Computed values

When the reaction Ga-O-H* + SiH(NMe2)3 → Ga-O-SiH(NMe2)2* + HNMe2 (next cycle's ligand exchange; following O-H* + GaMe3 → O-GaMe2* + CH4 and then O-GaMe2* + H2O → O-GaMe(OH)* + CH4 and then O-GaMe(OH)* + H2O → O-Ga(OH)2* + CH4; the grafted Ga is bonded to one O and one OH of the surface) on (101)-oriented alpha-cristobalite SiO2 with a silanol number of 4.9 OH/nm2 (all single silanols) (1.63 nm² supercell) is calculated with HSE06-D3(BJ)//r2SCAN+rVV10 (remark: r2SCAN+rVV10 missed its lab check on barriers; a barrierless path may exist; a higher saddle may lie on the way; a lower path may exist; the by-product is still bonded; the starting surface has a lower form), the E_a,rev (from adsorbed products) is 0.55 eV.
We ran r2SCAN on r2SCAN+rVV10 geometries on a surface Ta atom (bonded to 5 N and H; 0.7 Å below the adsorbate-free surface's top heavy atom) beside intact adsorbed Ta(NMe2)5 on clean cubic TaN(100) in a distorted geometry (adsorbed at an areal density of 0.65/nm²) (remark: the thin slab distorts; the surface is metastable, as it has a lower form; partly dissociated, with a bond stretched by over 18%) and found that its Q_Bader of Ta (ground state) is 1.76 e and its Q_Bader of Ta (final state, incl. core-hole charge) is 1.27 e.
We ran LAK on r2SCAN geometries on an O atom (bonded to 2 Ga and 1 Zn; 2.75 Å from the defect) (the lower in coupling of 2 such) at an O vacancy (charge 0; the missing O was bonded to 3 Ga; nearest metals Ga at 1.4 Å, Ga at 1.6 Å, Ga at 2.0 Å, Zn at 3.4 Å and Ga at 3.5 Å) in amorphous gallium zinc oxide with an atomic Ga:Zn ratio of 2:1 (remark: such values missed their lab check; a learned potential made the glass) and found that its ¹⁷O quadrupole coupling C_Q (eQV_zz/h) is 4.53 MHz.
When an O atom (bonded to 2 In and 2 Ga; 3.34 Å from the defect) at an O vacancy holding one H (charge +1; as H on metal; the missing O was bonded to 3 Ga; nearest metals Ga at 1.7 Å, Ga at 2.1 Å, Ga at 2.2 Å, Ga at 3.4 Å and Ga at 3.6 Å) in amorphous indium gallium oxide with an atomic In:Ga ratio of 1:5 is calculated with r2SCAN (remark: not checked against measurements; a learned potential made the glass; the structure isn't a minimum in HSE06; without the cell's charged background, about 0.2 eV higher per unit of positive charge; with the core hole its sign may differ), the O 1s binding energy shift in the initial-state approximation, relative to the O mean in the pristine film is -0.15 eV and the change in the atom's initial-state O 1s binding energy on introducing the defect is 0.05 eV.
We ran r2SCAN with a full core hole on an O atom (neighbours Ga at 1.86 Å (which has 4 O), Ga at 1.86 Å (4 O), Ga at 1.90 Å (4 O)) in amorphous gallium zinc oxide with an atomic Ga:Zn ratio of 5:1 (no defects, quench #7, broadening = 1 eV, energy calibrated to expt. ZnO peak) (remark: not checked against measurements; a learned potential made the glass) and found that its absolute height of the 1st of 2 peaks in the oxygen K-edge absorption spectrum is 1.15 Mb and its X-ray absorption cross-section σ at the 2nd of 2 O K-edge peaks is 1.32 Mb.
When H loss from cyclo[CCCH2CH2CHCHCH2CH2]* to the surface, giving cyclo[CCCH2CH2CCHCH2CH2]* + H*, on Ir(100) is calculated with optB88-vdW//rev-vdW-DF2 (remark: not checked against measurements), the reaction energy for separately adsorbed reactants and products is -0.42 eV.
We ran rev-vdW-DF2 on adsorbed SiH3SiH2SiH2 on tetragonal WSi2(112) (Si termination, 8.0 Cl/nm² preadsorbed) (surface cell area 1.24 nm²) (remark: the surface itself rearranges; the layer rearranges into a lower form than its reference; the layer has a lower arrangement that the search missed; may include a further rebuilding of the surface) and found that its shortest silicon-silicon bond from adsorbate to surface is 2.37 Å, its maximum Si–H bond distance in the adsorbate is 1.50 Å and its silicon–silicon bond length in the adsorbate is 2.35 Å.
When the reaction O-H* + GaEt3 → O-GaEt2* + C2H6 (first ligand exchange) on amorphous InGaZnO4 with 6.9 OH per nm² (1.16 nm² cell) is calculated with transition-state theory on r2SCAN+rVV10 (remark: this method missed its lab check on barriers; one patch of a glass that a learned potential made), the common logarithm of the rate coefficient in s⁻¹ for reaction from the adsorbed state at T = 100 °C is 5.7, the common logarithm of the rate coefficient in s⁻¹ for reaction from the adsorbed state at T = 200 °C is 7.2, the common logarithm of the rate coefficient in s⁻¹ for reaction from the adsorbed state at T = 300 °C is 8.1 and the common logarithm of the rate coefficient in s⁻¹ for reaction from the adsorbed state at T = 400 °C is 8.7.
We ran r2SCAN+rVV10 on an isolated slab of 10 cation layers cleaved from bulk rutile TiO2 (P42/mnm) along the (001) plane ((2×2) cell, 8 HF(ads)/84 Å² on each side) (remark: not checked against measurements; sensitive to the arrangement of H) and found that its CN_eff (cation layer 1 from the higher-E_vac side) is 5.3, its CN_eff (cation layer 2 from the higher-E_vac side) is 5.8, its CN_eff (cation layer 3 from the higher-E_vac side) is 5.8, its CN_eff (cation layer 4 from the higher-E_vac side) is 5.9, its CN_eff (cation layer 5 from the higher-E_vac side) is 6.0 and its CN_eff (cation layer 6 from the higher-E_vac side) is 6.0.
When the aqueous cleavage of the In-As bond of In(OH)2(H2O)-AsH2 (a cluster model of InAs) by acid hydrolysis with H3O⁺ (6 further explicit waters, etchant at 1 mol/L, hydrolysis) is calculated with ωB97M-V/C-PCM//B3LYP-D4 (remark: this method missed its lab check; the vibrations don't confirm a saddle; includes the metal's uptake of water; the metal may hold too few waters), the relative free energy of TS2 at 25 °C (In-As cleavage, separated reactants taken as zero) is -3.4 kJ/mol.
We ran LAK on r2SCAN geometries on a Zn atom (bonded to 4 O; 3.80 Å from the defect) at interstitial H (charge +1; as a hydroxyl; nearest metals Ga at 2.4 Å, Ga at 2.6 Å, In at 2.6 Å, Zn at 2.8 Å and In at 3.3 Å) in amorphous 1:4:1 indium-gallium-zinc oxide (remark: such values missed their lab check; a learned potential made the glass; includes a lasting rearrangement of the glass) and found that its ⁶⁷Zn quadrupole coupling C_Q (eQV_zz/h) is -20.6 MHz.
We ran HSE06 on indium replacing zirconium in monoclinic ZrO2 (charge +1, spin 1, about C1 symmetry, nucleus: O with 3 Zr at 2.10 to 2.17 Å and 1 O at 2.32 Å, 5.07 Å from the atom with the most spin) (remark: a lower, rearranged state exists) and found that its oxygen-17 hyperfine interaction tensor eigenvalue closest to zero is -0.18 MHz, its ¹⁷O principal hyperfine coupling constant (middle by magnitude) is 0.31 MHz, its largest-magnitude principal value of the ¹⁷O hyperfine tensor is -72.6 MHz and its core-polarization contribution to the ¹⁷O isotropic hyperfine coupling constant is 20.8 MHz.